At the a hydrogen-like model (on r2SCAN's band mass) level, the P_Ge defect in orthorhombic Ca3GeO [Pnma] (remark: a hydrogen-like estimate) shows a donor level below the CBM (HSE06) of 0.00 eV and a HSE06-calculated depth ΔE of the deepest defect level from the closer of E_c and E_v of 0.00 eV. According to the study of a defect in HSE06 (with r2SCAN+rVV10's lattice and size correction), interstitial Cl in Ag2HgSnS4 [Pmn21] has a donor level below the CBM (HSE06) of 0.40 eV, a HSE06 acceptor ionisation energy of the defect, measured from the top of the valence band of 0.70 eV and a HSE06-calculated depth ΔE of the deepest defect level from the closer of E_c and E_v of 0.40 eV. According to the study of a defect in HSE06 (in r2SCAN's lattice), Ru on Ca's site in CaTi3O7 [Pnma] has a donor level below the CBM (HSE06) of 1.64 eV, a HSE06 acceptor ionisation energy of the defect, measured from the top of the valence band of 4.60 eV and a HSE06-calculated depth ΔE of the deepest defect level from the closer of E_c and E_v of 1.82 eV. At the a hydrogen-like model (on r2SCAN's band mass) level, the Se_As defect in triclinic Ga27As26N [P1] (remark: a hydrogen-like estimate) shows a donor level below the CBM (HSE06) of 0.01 eV and a HSE06-calculated depth ΔE of the deepest defect level from the closer of E_c and E_v of 0.01 eV. According to the study of a defect in HSE06 (with r2SCAN+rVV10's lattice and size correction), the V_Sc defect in orthorhombic Sc2Te3 (scandium(III) telluride) [Fddd] has a donor level below the CBM (HSE06) of 0.57 eV and a HSE06 acceptor ionisation energy of the defect, measured from the top of the valence band of 0.03 eV. At the the study of a defect in HSE06 (with r2SCAN's lattice and size correction) level, the Cl_i defect in monoclinic Cu2In2SeS3 [C2] shows a donor level below the CBM (HSE06) of 0.80 eV, a HSE06 acceptor ionisation energy of the defect, measured from the top of the valence band of 0.75 eV and a HSE06-calculated depth ΔE of the deepest defect level from the closer of E_c and E_v of 0.45 eV. At the the study of a defect in HSE06 (with r2SCAN's lattice and size correction) level, interstitial Ni in Al2CTe [I-42d] shows a donor level below the CBM (HSE06) of 0.33 eV and a HSE06-calculated depth ΔE of the deepest defect level from the closer of E_c and E_v of 0.33 eV. According to the study of a defect in HSE06 (with r2SCAN's lattice and size correction), Ti on Sb's site in InSbSe3 [Pnma] has a donor level below the CBM (HSE06) of 0.74 eV and a HSE06-calculated depth ΔE of the deepest defect level from the closer of E_c and E_v of 0.74 eV. At the the study of a defect in HSE06 (with r2SCAN's lattice and size correction) level, the Tl_Sn defect in monoclinic SnGe4O9 [C2] shows a donor level below the CBM (HSE06) of 4.03 eV, a HSE06 acceptor ionisation energy of the defect, measured from the top of the valence band of 1.08 eV and a HSE06-calculated depth ΔE of the deepest defect level from the closer of E_c and E_v of 1.08 eV. According to the study of a defect in HSE06 (with r2SCAN's lattice and size correction), the Hf_Y defect in orthorhombic yttrium molybdate [Pbcn] has a donor level below the CBM (HSE06) of 0.65 eV and a HSE06-calculated depth ΔE of the deepest defect level from the closer of E_c and E_v of 0.65 eV. At the the study of a defect in HSE06 (with r2SCAN's lattice and size correction) level, the O_i defect in rhombohedral In6WO12 [R-3] shows a donor level below the CBM (HSE06) of 2.35 eV, a HSE06 acceptor ionisation energy of the defect, measured from the top of the valence band of 2.41 eV and a HSE06-calculated depth ΔE of the deepest defect level from the closer of E_c and E_v of 1.41 eV. According to the study of a defect in HSE06 (with r2SCAN's lattice and size correction), the Co_Zn defect in α-zinc molybdate has a donor level below the CBM (HSE06) of 3.91 eV, a HSE06 acceptor ionisation energy of the defect, measured from the top of the valence band of 5.15 eV and a HSE06-calculated depth ΔE of the deepest defect level from the closer of E_c and E_v of 1.38 eV.